DFT results

LDA (VWN) predicts that Na₂MgH₄ (I4/mmm) (remark: doubtful) has an effective mass of electrons of 0.57 m_0.
DFT-PBEsol predicts that Ta₈Ru₃Zn (P4/mmm) (under an applied pressure of 8 GPa) has a near-Fermi-level density of states (DOS, window half-width ≈ 0.4 eV) of 0.705 states/eV per atom.
DFT-r2SCAN predicts that Zr4AsSe5 (C2/m) has a min. Zr–1NN distance of 2.655 Å and a longest Zr–X distance (X = first-shell neighbor) of 2.764 Å.
DFT-PBEsol predicts that LaSnO2Br (I4mm) has a volume per atom of 19.8 Å3/atom.
DFT-r2SCAN gives YNiO₂ (P4/mmm) (at the lattice parameters of LaNiO₂) (remark: doubtful) a magnetic moment per atom of 0.24 Bohr magnetons per atom.
DFT-r2SCAN gives Ti₂Mo₂Ru (I4/mmm) (uniaxially strained by -1.2% along [100]) a unit cell dimension c of 15.76 Å, a calculated density of 8.541 g cm⁻³, an avg. NN distance rNN of 2.658 Å, a min. Ru–1NN distance of 2.666 Å, a longest Ru–X distance (X = first-shell neighbor) of 2.666 Å and a mean ε_trans of 0.269 %.
DFT-r2SCAN gives ScTaZr₆ (P-6m2) a volume per atom of 22.7 Å3/atom.
DFT-HSE06 predicts that Co2NiPt2 (R3m) (on the lattice of Co2NiAl2) has a near-Fermi-level density of states (DOS, window half-width ≈ 0.2 eV) of 0.451 states/eV per atom, a spin polarisation in the vicinity of the Fermi level of -49.83 % and a highest spin moment of any atom of 2.294 μB.